First-principles data

According to r2SCAN+rVV10, Ag(NH3)2F·2NH3 (Pnna) has an average QTAIM charge of Ag of 0.46 e, an average QTAIM charge of N of -1.20 e, an average QTAIM charge of H of 0.43 e and an average QTAIM charge of F of -0.83 e.
At the r²SCAN level, hexagonal Hf3Rh2Al3 (#189) shows an average QTAIM charge of Hf of 1.51 e, an average QTAIM charge of Rh of -2.14 e and an average QTAIM charge of Al of -0.08 e.
At the r²SCAN level, trirutile-type Li2TiF6 shows an average QTAIM charge of Li of 0.92 e, an average QTAIM charge of Ti of 2.56 e and an average QTAIM charge of F of -0.73 e.
At the r²SCAN level, cubic HfMoZn4 (#216) shows an average QTAIM charge of Hf of 1.43 e, an average QTAIM charge of Mo of -0.13 e and an average QTAIM charge of Zn of -0.32 e.
According to r2SCAN+U, triclinic Co2P3O10 (#2) has an average QTAIM charge of Co of 1.66 e, an average QTAIM charge of P of 3.88 e and an average QTAIM charge of O of -1.50 e.
According to r2SCAN+rVV10, C4H10ClNO2 (P21/c) has an average QTAIM charge of C of 0.59 e, an average QTAIM charge of H of 0.20 e, an average QTAIM charge of O of -1.20 e, an average QTAIM charge of N of -1.14 e and an average QTAIM charge of Cl of -0.77 e.
According to r2SCAN+rVV10, Ba2PdPt3Bi4 (P-4m2) has an average QTAIM charge of Ba of 1.31 e, an average QTAIM charge of Pd of -0.52 e, an average QTAIM charge of Pt of -1.02 e and an average QTAIM charge of Bi of 0.24 e.
At the r²SCAN level, orthorhombic MgPd4Pt (#65) shows an average QTAIM charge of Mg of 1.64 e, an average QTAIM charge of Pd of -0.22 e and an average QTAIM charge of Pt of -0.76 e.
At the r²SCAN level, orthorhombic CaNiSi2 (#63) shows an average QTAIM charge of Ca of 1.37 e, an average QTAIM charge of Ni of -0.85 e and an average QTAIM charge of Si of -0.26 e.
According to r²SCAN, trigonal HfTiInC (#164) has an average QTAIM charge of Hf of 1.58 e, an average QTAIM charge of Ti of 1.49 e, an average QTAIM charge of In of -0.86 e and an average QTAIM charge of C of -2.21 e.
At the r2SCAN+rVV10 level, monoclinic Na3AgU2Se6 (#12) shows an average QTAIM charge of Na of 0.86 e, an average QTAIM charge of Ag of 0.42 e, an average QTAIM charge of U of 1.96 e and an average QTAIM charge of Se of -1.15 e.
According to r²SCAN, Ca3IrSi3 (Cmcm) has an average QTAIM charge of Ca of 1.34 e, an average QTAIM charge of Ir of -1.75 e and an average QTAIM charge of Si of -0.76 e.
According to r²SCAN, monoclinic Sr3MgRu2O9 (#14) has an average QTAIM charge of Sr of 1.64 e, an average QTAIM charge of Mg of 1.77 e, an average QTAIM charge of Ru of 2.11 e and an average QTAIM charge of O of -1.21 e.
According to r²SCAN, TiMo7 (P4/mmm) has an average QTAIM charge of Ti of 1.19 e and an average QTAIM charge of Mo of -0.17 e.
According to r2SCAN+rVV10, trigonal Ba2SrBi2 (#164) has an average QTAIM charge of Ba of 1.21 e, an average QTAIM charge of Sr of 1.37 e and an average QTAIM charge of Bi of -1.90 e.
According to r2SCAN+rVV10, rhombohedral Cs4RaCl6 (#167) has an average QTAIM charge of Cs of 0.86 e, an average QTAIM charge of Ra of 1.59 e and an average QTAIM charge of Cl of -0.84 e.
According to r²SCAN, hexagonal La(SH)3 (#176) has an average QTAIM charge of La of 2.00 e, an average QTAIM charge of H of -0.05 e and an average QTAIM charge of S of -0.61 e.
According to r²SCAN, orthorhombic ScAl (#55) has an average QTAIM charge of Sc of 1.29 e and an average QTAIM charge of Al of -1.29 e.
According to r2SCAN+U, AgZnNi2F8 (C2/m) has an average QTAIM charge of Ag of 1.28 e, an average QTAIM charge of Zn of 1.54 e, an average QTAIM charge of Ni of 1.52 e and an average QTAIM charge of F of -0.73 e.
At the r²SCAN level, monoclinic Ag2(NH3)(N5)2 (#14) shows an average QTAIM charge of Ag of 0.64 e, an average QTAIM charge of N of -0.24 e and an average QTAIM charge of H of 0.45 e.
According to r²SCAN, cubic ZrPdAuGa (#216) has an average QTAIM charge of Zr of 1.76 e, an average QTAIM charge of Pd of -0.88 e, an average QTAIM charge of Au of -1.14 e and an average QTAIM charge of Ga of 0.26 e.
According to r2SCAN+U, trigonal Rb3ZnNi2F9 (#164) has an average QTAIM charge of Rb of 0.90 e, an average QTAIM charge of Zn of 1.52 e, an average QTAIM charge of Ni of 1.49 e and an average QTAIM charge of F of -0.80 e.
According to r²SCAN, monoclinic Ba8RhAgAu2 (#10) has an average QTAIM charge of Ba of 0.90 e, an average QTAIM charge of Rh of -2.07 e, an average QTAIM charge of Ag of -1.59 e and an average QTAIM charge of Au of -1.76 e.
According to r2SCAN+rVV10, CuC4NH3I (P-1) has an average QTAIM charge of Cu of 0.46 e, an average QTAIM charge of C of 0.25 e, an average QTAIM charge of N of -1.30 e, an average QTAIM charge of H of 0.10 e and an average QTAIM charge of I of -0.45 e.
According to r2SCAN+rVV10, RbPbLaCl6 (P-31c) has an average QTAIM charge of Rb of 0.88 e, an average QTAIM charge of Pb of 1.35 e, an average QTAIM charge of La of 2.12 e and an average QTAIM charge of Cl of -0.72 e.
At the r²SCAN level, monoclinic Sr2ScZrO6 (#14) shows an average QTAIM charge of Sr of 1.62 e, an average QTAIM charge of Sc of 2.10 e, an average QTAIM charge of Zr of 2.63 e and an average QTAIM charge of O of -1.33 e.
At the r²SCAN level, monoclinic La6PtAu2N (#14) shows an average QTAIM charge of La of 1.26 e, an average QTAIM charge of Pt of -1.79 e, an average QTAIM charge of Au of -1.95 e and an average QTAIM charge of N of -1.85 e.
At the r²SCAN level, orthorhombic Ta5Fe6Al (#71) shows an average QTAIM charge of Ta of 0.85 e, an average QTAIM charge of Fe of -0.93 e and an average QTAIM charge of Al of 1.32 e.
At the r²SCAN level, cubic PaPdCu4 (#216) shows an average QTAIM charge of Pa of 1.62 e, an average QTAIM charge of Pd of -0.67 e and an average QTAIM charge of Cu of -0.24 e.
At the r2SCAN+U level, trigonal BiNiAtO6 (#163) shows an average QTAIM charge of Bi of 2.13 e, an average QTAIM charge of Ni of 1.38 e, an average QTAIM charge of At of 3.25 e and an average QTAIM charge of O of -1.13 e.
According to r²SCAN, orthorhombic Y3Pt (#62) has an average QTAIM charge of Y of 1.02 e and an average QTAIM charge of Pt of -3.06 e.
At the r²SCAN level, BaPdAuZn (R3m) shows an average QTAIM charge of Ba of 1.29 e, an average QTAIM charge of Pd of -0.70 e, an average QTAIM charge of Au of -0.88 e and an average QTAIM charge of Zn of 0.29 e.